Computed values

Crystal, Symmetry, Case, Functional, Calculated bandgap [eV], measured
UCo4Sn, No. 216, -, OFR2, 0.0, -
Zr8Rh2FeNi, No. 89, "(1,1) superlattice", LAK, 0.0, -
BaInSnH, No. 156, -, B3LYP, 1.1, -
Mg3ZnSe2S2, No. 35, "(1,1) superlattice", evGW@r2SCAN, 4.5, -
SiGeS4, No. 164, "(1,1) superlattice", DD-RSH-CAM, 1.9, -
GdYIn2Al4, P4/mmm, 2 + 2 superlattice, HSE06, 0.0, -
ramsdellite-type TiO2, -, -, GLLB-SC, 4.7, TiO2 (tetragonal): band gap 3.05 eV
ZrSnPt2S2Se6, No. 6, "(1,1) superlattice", optB88-vdW, 0.5, -
Al2Si2SbP, No. 6, "(1,1) superlattice", HSE06, 1.0, -
AgFeCl3I, No. 1, -, HSE06, 2.4, -
ZrVPt4Ga2, No. 164, "(2,2) superlattice", HSE03, 0.0, -
TaSe2, -, sheet, rVV10, 0.0, -
RbAlP, No. 12, -, rSCAN, 0.9, -
ZrRu2SiGe, No. 123, "(1,1) superlattice", r²SCAN, 0.0, -
WPtPd, No. 44, -, MS-B86bl, 0.0, -
post-perovskite NaZnF3, No. 63, -, PBEsol, 4.1, -
LiNbO3-type MgTiO3, No. 161, -, HSE06, 5.1, "MgTiO3 (geikielite, R-3): band gap 3.7 eV"
TaNi2Al, No. 225, -, HSE06, 0.0, "band gap 0 eV (Heusler, a metal, no gap)"
AgPN2, No. 122, -, r²SCAN, 2.4, -
Ni2PdPtSi2, No. 99, "(1,1) superlattice", mBEEF, 0.0, -
LaZnAl2Ge, No. 107, -, revTPSS, 0.0, -
Sc4Ru2LiCu, P4/nmm, 2 + 2 superlattice, HSE06, 0.0, -
CoPb2, I4/mcm, -, PBEsol+DMFT, 0.0, -
Co5Cu, No. 187, -, mBEEF, 0.0, -